Computed values

Compound & Space group & Case & Theory & Remark & Result \\
\hline
MnNi6Ga & P4/mmm & - & rMS-RPBEl & - & electronic density of states near the Fermi level (within about 0.2 eV) 0.588 states/eV per atom; spin polarization P close to the Fermi level -20.32 %; largest local magnetic moment (spin contribution) 3.411 Bohr magnetons \\
tetragonal PuRh2Si2 & I4/mmm, no. 139 & +3% biaxial strain parallel to (100), zero out-of-plane strain & r²SCAN & not the ground state & electronic density of states near the Fermi level (within about 0.2 eV) 0.742 states/eV per atom; spin polarization P close to the Fermi level 48.97 %; largest local magnetic moment (spin contribution) 5.172 Bohr magnetons; energy relative to the unstrained structure 21.82 meV per atom; average of the two in-plane principal stresses (tension taken as positive) 7.907 GPa \\
tetragonal Al5PtNi2 & I4/mmm, no. 139 & - & rev-vdW-DF2 & - & electronic density of states near the Fermi level (within about 0.2 eV) 0.268 states/eV per atom \\
orthorhombic Mo4Co3Ir & Pmm2, no. 25 & at p = 2 GPa & GGA-PBEsol & - & electronic density of states near the Fermi level (within about 0.2 eV) 0.913 states/eV per atom \\
NiAs-type TiTe & P63/mmc & - & BEEF-vdW & - & electronic density of states near the Fermi level (within about 0.2 eV) 0.771 states/eV per atom; average band velocity magnitude at EF 1.988 10⁵ m/s \\
tetragonal ZrVCu2Si4 & P4mm, no. 99 & - & WC & - & electronic density of states near the Fermi level (within about 0.2 eV) 0.261 states/eV per atom \\
Ag & - & +1.5% biaxial strain parallel to (110), zero out-of-plane strain & MS-B86bl & - & electronic density of states near the Fermi level (within about 0.2 eV) 0.269 states/eV per atom; average band velocity magnitude at EF 14.17 10⁵ m/s; energy relative to the unstrained structure 4.984 meV per atom; average of the two in-plane principal stresses (tension taken as positive) 3.108 GPa \\
trigonal Mg2Y3Tl & P-3m1, no. 164 & - & GGA-PBEsol & - & electronic density of states near the Fermi level (within about 0.2 eV) 0.939 states/eV per atom; shear modulus (VRH average) 28.12 GPa; E_VRH 71.38 GPa; elastic modulus C11 106.2 GPa; elastic modulus C12 32.33 GPa; elastic modulus C13 17.84 GPa \\
hexagonal Pt2MoS4Se2 & P-6m2, no. 187 & - & LDA & - & electronic density of states near the Fermi level (within about 0.2 eV) 0.441 states/eV per atom \\
tetragonal TiMnRh2 & P4/mmm, no. 123 & same cell size and shape as ScMnRh2 & GGA-PBEsol & - & electronic density of states near the Fermi level (within about 0.2 eV) 0.490 states/eV per atom; average band velocity magnitude at EF 3.314 10⁵ m/s; spin polarization P close to the Fermi level 6.27 %; largest local magnetic moment (spin contribution) 3.747 Bohr magnetons; magnetocrystalline anisotropy energy (MAE, easy axis positive) -0.003 meV per atom; Ku -0.027 MJ/m³ \\
cubic YNi4Cd & F-43m, no. 216 & +1% (001) biaxial strain & LDA & - & electronic density of states near the Fermi level (within about 0.2 eV) 0.794 states/eV per atom \\
TeO2Br2 & P4/mmm & - & r2SCAN+D3(BJ) & - & electronic density of states near the Fermi level (within about 0.2 eV) 0.508 states/eV per atom \\
cubic MoRuCo4 & F-43m, no. 216 & - & LDA (VWN) & - & electronic density of states near the Fermi level (within about 0.2 eV) 1.802 states/eV per atom; spin polarization P close to the Fermi level -38.54 %; largest local magnetic moment (spin contribution) 0.700 Bohr magnetons \\
tetragonal HfFeAl5 & P4/mmm, no. 123 & -1.2% (110) biaxial strain & rVV10 & doubtful: the average over energy may be far from the value at the Fermi level itself, and can even change the other way & electronic density of states near the Fermi level (within about 0.2 eV) 0.390 states/eV per atom \\
tetragonal Zr2Ta3NbN2 & P4mm, no. 99 & - & N12 & - & electronic density of states near the Fermi level (within about 0.2 eV) 0.642 states/eV per atom \\
orthorhombic Zr3NiO & Cmcm, no. 63 & - & SG4 & doubtful: the average over energy may be far from the value at the Fermi level itself, and can even change the other way & electronic density of states near the Fermi level (within about 0.2 eV) 0.697 states/eV per atom \\